{"compound": "MnCoAl2", "space_group": "#139", "system": "double counting: fixed, bands: pbesol, kelvin: 600", "method": "PBEsol+DMFT at 600 K with a fixed double counting", "proportion of states on the magnetic ions at the poorer edge of the DMFT band gap, defined as 0 if the gap is absent or set by a broad band [%]": 0.00}
{"compound": "FeRhGa2", "space_group": "#139", "system": "j: 0.65, double counting: fixed, bands: r2scan, kelvin: 600", "method": "r²SCAN+DMFT at 600 K with J = 0.65 eV and a fixed double counting", "proportion of states on the magnetic ions at the poorer edge of the DMFT band gap, defined as 0 if the gap is absent or set by a broad band [%]": 0.00}
{"compound": "Ta4Mn", "space_group": "R-3m", "system": "double counting: fixed, bands: pbesol, kelvin: 600", "method": "PBEsol+DMFT at 600 K with a fixed double counting", "proportion of states on the magnetic ions at the poorer edge of the DMFT band gap, defined as 0 if the gap is absent or set by a broad band [%]": 0.00}
{"compound": "La2Co3NiB4", "space_group": "C222", "system": "double counting: fixed, bands: pbesol, kelvin: 600", "method": "PBEsol+DMFT at 600 K with a fixed double counting", "proportion of states on the magnetic ions at the poorer edge of the DMFT band gap, defined as 0 if the gap is absent or set by a broad band [%]": 0.00}
{"compound": "L10 FePd", "space_group": "#123", "method": "PBEsol+DMFT at 600 K with a fixed double counting", "proportion of states on the magnetic ions at the poorer edge of the DMFT band gap, defined as 0 if the gap is absent or set by a broad band [%]": 0.00, "mean long-time local moment on iron in dynamical mean-field theory [μB]": 2.77}
{"compound": "ZrTiMn2Ge2", "space_group": "#26", "method": "r²SCAN+DMFT at 600 K with a fixed double counting", "proportion of states on the magnetic ions at the poorer edge of the DMFT band gap, defined as 0 if the gap is absent or set by a broad band [%]": 0.00}
{"compound": "Zr4CoPd4Pb4", "space_group": "#215", "system": "double counting: fixed, bands: r2scan, kelvin: 600", "method": "r²SCAN+DMFT at 600 K with a fixed double counting", "proportion of states on the magnetic ions at the poorer edge of the DMFT band gap, defined as 0 if the gap is absent or set by a broad band [%]": 0.00}
{"compound": "BaFeCoAs2", "space_group": "#119", "system": "double counting: fixed, bands: r2scan, kelvin: 600", "method": "r²SCAN+DMFT at 600 K with a fixed double counting", "proportion of states on the magnetic ions at the poorer edge of the DMFT band gap, defined as 0 if the gap is absent or set by a broad band [%]": 0.00}
{"compound": "CoPd17Si9", "space_group": "Amm2", "system": "j: 0.3, double counting: fixed, bands: pbesol, kelvin: 600", "method": "PBEsol+DMFT at 600 K with J = 0.3 eV and a fixed double counting", "proportion of states on the magnetic ions at the poorer edge of the DMFT band gap, defined as 0 if the gap is absent or set by a broad band [%]": 0.00}
{"compound": "Fe4CoPd6Pt7", "space_group": "Pmm2", "system": "double counting: fixed, kelvin: 600", "method": "r²SCAN+DMFT at 600 K with a fixed double counting", "proportion of states on the magnetic ions at the poorer edge of the DMFT band gap, defined as 0 if the gap is absent or set by a broad band [%]": 0.00}
{"compound": "ZrMnFe", "space_group": "#74", "system": "double counting: fixed, kelvin: 600", "method": "PBEsol+DMFT at 600 K with a fixed double counting", "proportion of states on the magnetic ions at the poorer edge of the DMFT band gap, defined as 0 if the gap is absent or set by a broad band [%]": 0.00}
{"compound": "Mn2Zr3O8", "space_group": "#212", "system": "double counting: following, bands: pbesol, kelvin: 600", "method": "PBEsol+DMFT at 600 K", "proportion of states on the magnetic ions at the poorer edge of the DMFT band gap, defined as 0 if the gap is absent or set by a broad band [%]": 6, "mean long-time local moment on manganese in dynamical mean-field theory [μB]": 4.82}